Zr₂PdGa₈ [#123] by r2SCAN meta-GGA => shortest Pd–Ga bond length 2.53 angstrom, dNN(Ga–Ga) 2.82 angstrom, shortest Zr–Ga bond length 2.87 angstrom
NiPt [#1] by r2SCAN meta-GGA => shortest Ni–Pt bond length 2.54 angstrom, dNN(Ni–Ni) 2.55 angstrom
Ni14ZnSn [P4/mmm] by r2SCAN meta-GGA => dNN(Ni–Ni) 2.43 angstrom, shortest Ni–Sn bond length 2.51 angstrom, shortest Ni–Zn bond length 2.51 angstrom
TaV2C [Cmcm] by r2SCAN meta-GGA => shortest V–C bond length 2.18 angstrom, shortest Ta–C bond length 2.44 angstrom